Computed values

Task: estimate the PBEsol+D3(BJ) result for SrSn<sub>2</sub>Ge<sub>2</sub> (space group P-3m1, No. 164).
Answer: density of states within about 0.2 eV of the Fermi level 0.275 states/eV per atom

Task: estimate the r²SCAN result for a (100) thin film of YCu<sub>2</sub>Si<sub>2</sub> (≈8 Å thick, Cu → Au substitution at the outermost Cu sites).
Answer: density of states within about 0.2 eV of the Fermi level 0.421 states/eV per atom

Task: estimate the r²SCAN result for the (101) Ti<sub>4</sub>Rh<sub>5</sub>Al surface (space group P4/mmm, No. 123) (8.6 Å slab).
Answer: density of states within about 0.2 eV of the Fermi level 0.734 states/eV per atom

Task: estimate the TASK result for CeIr<sub>2</sub>Sn<sub>2</sub> (space group P4/nmm, No. 129).
Answer: density of states within about 0.2 eV of the Fermi level 0.706 states/eV per atom, spin polarisation near the Fermi level 40.12 % and largest spin moment on one atom 0.885 μB

Q: What does HSE give for the (001) Zr<sub>2</sub>Ti<sub>2</sub>C<sub>3</sub> surface (space group C2/m, No. 12) (10.5 Å slab)?
A: The density of states within about 0.2 eV of the Fermi level is 0.537 states/eV per atom.

Q: What does HSE give for the (110) YGe<sub>3</sub> surface (space group Cmcm, No. 63) (3.9 Å slab)?
A: The density of states within about 0.2 eV of the Fermi level is 0.397 states/eV per atom.

Task: estimate the HSE result for the (100) surface of Y5SiSe4 (space group I4/m) (18.1 Å film).
Answer: density of states within about 0.2 eV of the Fermi level 0.319 states/eV per atom

Q: What does BEEF-vdW give for the (110) Sc<sub>5</sub>SnBi<sub>4</sub> surface (space group I4/m, No. 87) (6.6 Å slab)?
A: The density of states within about 0.2 eV of the Fermi level is 0.617 states/eV per atom.